DFT results

Calculations on PrPt (Cmcm) (U: 5, valence: 3) with r²SCAN+U, with Pr³⁺ and U = 5 eV yield a band gap with the 4f electrons by r2SCAN+U of 0.00 eV.